Q: What does WC give for Ga2 Mg1 N4 Sn1 (I-42m)?
A: The calculated band gap is 1.17 eV.

Q: What does DFT (r2SCAN) give for TiNbMoCu (F-43m) (+1% biaxial strain in the (001) plane)?
A: The V/N is 15.6 Å³/atom.

Task: estimate the OFR2 result for Mg1 Ru4 Zr1 (F-43m) (+1% biaxial strain in the (001) plane).
Answer: density of electronic states g(E) within roughly 0.2 eV on either side of the Fermi level 1.132 states/eV per atom, energy difference ΔE with respect to the unstrained lattice 1.204 meV/atom and average in-plane normal stress (+ tensile, − compressive) 1.345 GPa

Q: What does DFT (r2SCAN) give for Cd1 S4 Zn3 (Amm2) (on the lattice of MgZn3S4)?
A: The mean nearest-neighbour distance is 2.335 Å and the average nearest-neighbor distance at the 4-coordinate Cd site is 2.469 Å.